With SevenNet-l3i5 (machine-learned potential), we obtain for tetragonal Pt4MnY2As3 (P-4m2) a formation energy from the elements of -0.82 eV per atom.
With BLYP, we obtain for InLu$_{3}$C (Pm$\bar{3}$m) (ε$_{biax}$ = +1.6% in the (110) plane, all other strains zero) a calculated band gap of 0.00 eV.
Calculations on YLuCd2P2O2 (P2/m) (on the lattice of YLuZn2P2O2) with HSE06 yield a calculated min. direct gap of 1.484 eV and a median energy of optical transitions of 5.592 eV.
Calculations on C16F8I2 (P21/c) with r2SCAN+D3(BJ)-ATM yield a hole eff. mass (directional harmonic avg.) of 5.942 m0.